crystal, case, theory, remark, ⁴⁷Ti Fermi contact term a_iso [MHz], "axial component of the ⁴⁷Ti hyperfine tensor, (A∥ − a_iso)/2 [MHz]"
rutile TiO2, "substitutional rhodium impurity at the titanium site (RhTi), charge +1, spin 1, about Cs symmetry, nucleus: Ti with 6 O at 1.92 to 2.04 Å, 2.99 Å from the atom with the most spin, mean of 2 alike", PBEsol on HSE06 geometries, hardly checked against measurements for such a metal, 0.62, -0.12